Calculated properties

cubic ScAl [Pm-3m, #221], substitutional vanadium impurity at the aluminum site, chemical-potential range limited by precipitation of the pure elements or by vacancies forming spontaneously, without other compounds as competing phases / r²SCAN (remark: not checked against measurements) / defect formation energy of dissolved V, Sc-rich chemical potentials, bulk V reference -0.65 eV / defect formation energy of dissolved V, Al-rich chemical potentials, bulk V reference 0.33 eV
orthorhombic MoN [Pnma, #62], oxygen in an interstitial position, lowest-energy site, O kicks out N and occupies its site, O coordinated by 6 Mo and 4 N, host N displaced off-lattice, O referenced to gas-phase O2 / r²SCAN (remark: not checked against measurements; the defect's cell may have distorted, which slightly raises its energy; the lowest interstitial has a host atom off its site, which may take a high barrier to reach; in the undisturbed crystal it would dissolve less, bind to vacancies much more strongly and perhaps move faster) / solution energy without ZPE correction 0.84 eV / E_sol (with ZPE) 0.86 eV
Mo2N [I41/amd], Sb on N's site / RPBE on r²SCAN geometries (remark: not checked against measurements; the host's order may not be its lowest; the perfect host can distort, which makes this less sure) / dissolution energy of Sb with bulk Sb and N2 as reference states 7.47 eV
Sb atom dissolved interstitially in amorphous SiBCN with 8% H content, charge state 0, averaged over the lowest-energy site in each cell / HSE06 on r²SCAN geometries (remark: not checked against measurements; the glass is a bond-switching model; the guest binds to a flaw of the glass in some cells; the glass settled further in some cells; an electronic state is unsure) / E_sol (ref. free Sb atom) -1.25 eV
Ag atom dissolved interstitially in amorphous AlN, q = +1, midgap Fermi level, mean over the most stable site in each supercell / DD-PBE0 on r²SCAN geometries (remark: not checked against measurements; a learned potential made the glass; the glass settled further in some cells) / E_sol (ref. free Ag atom) -0.64 eV
an extra Na atom in amorphous Ti35Al15N50, relaxed from the largest voids, mean over sites / RPBE on r²SCAN geometries (remark: not checked against measurements; a learned potential made the glass; the glass settled further at some sites) / E_sol (ref. bulk Na) 0.71 eV
tetragonal IrO2 [P42/mnm, #136], substitutional tin impurity at the oxygen site, chemical-potential range limited by precipitation of the pure elements or by vacancies forming spontaneously, without other compounds as competing phases / r²SCAN (remark: not checked against measurements) / defect formation energy of dissolved Sn, Ir-rich chemical potentials, bulk Sn reference 4.84 eV / defect formation energy of dissolved Sn, O-rich chemical potentials, bulk Sn reference 6.27 eV
hexagonal Pd2Si [P-62m, #189], substitutional indium impurity at the palladium site, most favorable crystallographically distinct site, rich conditions limited only by the pure elements or spontaneous vacancies, no other intermetallics or compounds included / PBEsol on r²SCAN geometries (remark: not checked against measurements) / defect formation energy of dissolved In, Pd-rich chemical potentials, bulk In reference 1.25 eV / defect formation energy of dissolved In, Si-rich chemical potentials, bulk In reference 0.10 eV
NbAl3 [I4/mmm], N trapped at a vacancy of Nb, N next to 5 Al, including the vacancy's formation, N taken from N2 gas, removed Nb referred to the pure element / RPBE on rescaled r²SCAN geometries (remark: not checked against measurements) / solution energy without ZPE correction 2.23 eV / energy of solution corrected for zero-point vibrations using r2SCAN frequencies 2.24 eV
hexagonal NbN [P-6m2, #187], oxygen in an interstitial position, lowest-energy site, O coordinated by 3 Nb and 6 N, O from H2O with H2 as by-product / r²SCAN (remark: not checked against measurements) / solution energy without ZPE correction 2.65 eV / E_sol (with ZPE) 2.47 eV
B atom dissolved interstitially in amorphous TiSi, relaxation started from the biggest holes in the network, averaged over sites / r²SCAN (remark: not checked against measurements; a learned potential made the glass; the glass settled further at some sites) / E_sol (ref. bulk B) 0.04 eV
tetragonal Ru2Al3 [I4/mmm, #139], substitutional tungsten impurity at the ruthenium site, chemical-potential range limited by precipitation of the pure elements or by vacancies forming spontaneously, without other compounds as competing phases / r²SCAN (remark: not checked against measurements) / defect formation energy of dissolved W, Ru-rich chemical potentials, bulk W reference 2.52 eV / defect formation energy of dissolved W, Al-rich chemical potentials, bulk W reference 0.60 eV
Mn atom dissolved interstitially in amorphous Al2O3, q = +1, midgap Fermi level, mean over the most stable site in each supercell / PBEsol on r²SCAN geometries (remark: not checked against measurements; a learned potential made the glass; charge or spin leaves the guest in some cells) / E_sol (ref. bulk Mn) 1.74 eV / E_sol (ref. free Mn atom) -2.81 eV
hexagonal Ti [P63/mmc, #194], substitutional zinc dopant / optB86b-vdW on r²SCAN geometries (remark: not checked against measurements) / dissolution energy of Zn, referenced to bulk Zn -0.31 eV
cubic HfN [Fm-3m, #225], substitutional palladium impurity at the nitrogen site / r²SCAN (remark: not checked against measurements) / dissolution energy of Pd with bulk Pd and N2 as reference states 6.55 eV
gold interstitial in hydrogenated silicon nitride glass (SiN:H), 20 at.% hydrogen, charge state 0, averaged over the lowest-energy site in each cell / r²SCAN+rVV10 on r²SCAN geometries (remark: not checked against measurements; the glass is a bond-switching model; the guest binds to a flaw of the glass in some cells) / E_sol (ref. bulk Au) 2.01 eV / E_sol (ref. free Au atom) -1.81 eV